DFT results

crystal	space group	case	theory	electron affinity χ [eV]
(011)-oriented ordered Ga0.75Al0.25N surface	Pm	top layer Ga2N2, then GaAlN2, from the bulk band edges	DFT-r2SCAN	3.1
(010)-oriented Mg2OS surface	Pmmn	top layer Mg2OS, then Mg2OS, from the bulk band edges	DFT-r2SCAN	1.0